Task: estimate the PBEsol+DMFT result for rhombohedral Pd<sub>3</sub>O<sub>8</sub> in R-3, no. 148 (cell parameters taken from Ni<sub>3</sub>O<sub>8</sub>).
Answer: largest long-lived d-shell local moment in the paramagnetic state 0.306 Bohr magnetons, maximum instantaneous local moment of a d shell 1.164 Bohr magnetons and ratio of the quasiparticle effective mass to the band mass 1.630

Task: estimate the PBEsol+DMFT result for monoclinic BeMn<sub>4</sub>Se<sub>2</sub>Te<sub>3</sub> in Cm, no. 8 (cell parameters taken from BeCd<sub>4</sub>Se<sub>2</sub>Te<sub>3</sub>).
Answer: largest long-lived d-shell local moment in the paramagnetic state 4.861 Bohr magnetons and maximum instantaneous local moment of a d shell 4.875 Bohr magnetons

Task: estimate the PBEsol+DMFT result for orthorhombic MgMnPt<sub>2</sub> in Cmmm, no. 65.
Answer: largest long-lived d-shell local moment in the paramagnetic state 3.986 Bohr magnetons and maximum instantaneous local moment of a d shell 4.080 Bohr magnetons

Q: What does PBEsol+DMFT give for Zr5TiN6 in P-3m1?
A: The largest long-lived d-shell local moment in the paramagnetic state is 0.107 Bohr magnetons, the maximum instantaneous local moment of a d shell is 1.405 Bohr magnetons and the ratio of the quasiparticle effective mass to the band mass is 1.049.

Task: estimate the PBEsol+DMFT result for trigonal Fe<sub>7</sub>Al<sub>2</sub> in P-3m1, no. 164 (under 3 GPa).
Answer: largest long-lived d-shell local moment in the paramagnetic state 2.273 Bohr magnetons and maximum instantaneous local moment of a d shell 2.580 Bohr magnetons

Q: What does PBEsol+DMFT give for LaFeGe3 in I4mm (-1.5% biaxial strain in the (001) plane)?
A: The largest long-lived d-shell local moment in the paramagnetic state is 0.233 Bohr magnetons, the maximum instantaneous local moment of a d shell is 1.709 Bohr magnetons and the ratio of the quasiparticle effective mass to the band mass is 1.254.

Task: estimate the PBEsol+DMFT result for corundum V2O3 in R-3c (+1% biaxial strain in the (11-20) plane).
Answer: largest long-lived d-shell local moment in the paramagnetic state 1.113 Bohr magnetons, maximum instantaneous local moment of a d shell 1.895 Bohr magnetons and ratio of the quasiparticle effective mass to the band mass 3.145

Task: estimate the PBEsol+DMFT result for orthorhombic Cs<sub>2</sub>CoRhS<sub>4</sub> in Imm2, no. 44.
Answer: largest long-lived d-shell local moment in the paramagnetic state 0.856 Bohr magnetons, maximum instantaneous local moment of a d shell 1.653 Bohr magnetons and ratio of the quasiparticle effective mass to the band mass 1.707

Q: What does PBEsol+DMFT give for Ta2NbIn in P4/mmm (on the lattice of Zr2NbIn)?
A: The largest long-lived d-shell local moment in the paramagnetic state is 0.000 Bohr magnetons, the maximum instantaneous local moment of a d shell is 1.674 Bohr magnetons and the ratio of the quasiparticle effective mass to the band mass is 1.016.

Task: estimate the PBEsol+DMFT result for BaRuAsO6 in P312 (remark: not the ground state).
Answer: largest long-lived d-shell local moment in the paramagnetic state 2.406 Bohr magnetons and maximum instantaneous local moment of a d shell 2.717 Bohr magnetons

Q: What does PBEsol+DMFT give for tetragonal ZrTiSn in P4/nmm, no. 129?
A: The largest long-lived d-shell local moment in the paramagnetic state is 0.410 Bohr magnetons, the maximum instantaneous local moment of a d shell is 1.696 Bohr magnetons and the ratio of the quasiparticle effective mass to the band mass is 1.336.

Task: estimate the PBEsol+DMFT result for trigonal TaVN in P-3m1, no. 164 (cell parameters taken from TaNbN).
Answer: largest long-lived d-shell local moment in the paramagnetic state 0.239 Bohr magnetons, maximum instantaneous local moment of a d shell 1.865 Bohr magnetons and ratio of the quasiparticle effective mass to the band mass 1.208

Task: estimate the PBEsol+DMFT result for half-Heusler MnCoTe (under uniaxial strain of +3% in the [111] direction).
Answer: largest long-lived d-shell local moment in the paramagnetic state 3.717 Bohr magnetons and maximum instantaneous local moment of a d shell 3.831 Bohr magnetons

Q: What does PBEsol+DMFT give for PtRh in R-3m?
A: The largest long-lived d-shell local moment in the paramagnetic state is 0.210 Bohr magnetons, the maximum instantaneous local moment of a d shell is 1.303 Bohr magnetons and the ratio of the quasiparticle effective mass to the band mass is 1.155.

Q: What does PBEsol+DMFT give for trigonal BeMn<sub>3</sub>Te<sub>4</sub> in P3m1, no. 156 (cell parameters taken from BeCd<sub>3</sub>Te<sub>4</sub>)?
A: The largest long-lived d-shell local moment in the paramagnetic state is 4.834 Bohr magnetons and the maximum instantaneous local moment of a d shell is 4.851 Bohr magnetons.

Q: What does PBEsol+DMFT give for trigonal Fe<sub>3</sub>As<sub>2</sub> in P-3m1, no. 164 (cell parameters taken from Ru<sub>3</sub>As<sub>2</sub>)?
A: The largest long-lived d-shell local moment in the paramagnetic state is 1.958 Bohr magnetons, the maximum instantaneous local moment of a d shell is 2.408 Bohr magnetons and the ratio of the quasiparticle effective mass to the band mass is 3.790.

Q: What does PBEsol+DMFT give for monoclinic Mg<sub>2</sub>CoZn<sub>2</sub>Cu in C2/m, no. 12?
A: The largest long-lived d-shell local moment in the paramagnetic state is 0.221 Bohr magnetons, the maximum instantaneous local moment of a d shell is 1.330 Bohr magnetons and the ratio of the quasiparticle effective mass to the band mass is 1.274.

Task: estimate the PBEsol+DMFT result for trigonal Zr<sub>3</sub>V<sub>2</sub>NbN<sub>6</sub> in P3m1, no. 156.
Answer: largest long-lived d-shell local moment in the paramagnetic state 1.930 Bohr magnetons and maximum instantaneous local moment of a d shell 2.423 Bohr magnetons

Task: estimate the PBEsol+DMFT result for HfVI6 in C2/m (+1.5% biaxial strain in the (0001) plane).
Answer: largest long-lived d-shell local moment in the paramagnetic state 2.991 Bohr magnetons and maximum instantaneous local moment of a d shell 3.129 Bohr magnetons

Q: What does PBEsol+DMFT give for Y3NiAl3Ge2 in P-62m?
A: The largest long-lived d-shell local moment in the paramagnetic state is 0.076 Bohr magnetons, the maximum instantaneous local moment of a d shell is 1.008 Bohr magnetons and the ratio of the quasiparticle effective mass to the band mass is 1.068.

Task: estimate the PBEsol+DMFT result for tetragonal HfCoNiIn in I-4m2, no. 119.
Answer: largest long-lived d-shell local moment in the paramagnetic state 0.634 Bohr magnetons, maximum instantaneous local moment of a d shell 1.503 Bohr magnetons and ratio of the quasiparticle effective mass to the band mass 1.873

Task: estimate the PBEsol+DMFT result for orthorhombic VPd<sub>5</sub> in Cmmm, no. 65.
Answer: largest long-lived d-shell local moment in the paramagnetic state 1.116 Bohr magnetons, maximum instantaneous local moment of a d shell 2.172 Bohr magnetons and ratio of the quasiparticle effective mass to the band mass 1.695

Task: estimate the PBEsol+DMFT result for Fe3Co2 in Fmmm.
Answer: largest long-lived d-shell local moment in the paramagnetic state 1.998 Bohr magnetons and maximum instantaneous local moment of a d shell 2.452 Bohr magnetons

Q: What does PBEsol+DMFT give for T′-lanthanum cuprate (biaxial ε<sub>∥</sub> = +1%, (110) plane) (remark: doubtful: the run may have ended in a false, metastable or unconverged electronic or spin state)?
A: The largest long-lived d-shell local moment in the paramagnetic state is 0.143 Bohr magnetons, the maximum instantaneous local moment of a d shell is 0.720 Bohr magnetons and the ratio of the quasiparticle effective mass to the band mass is 1.406.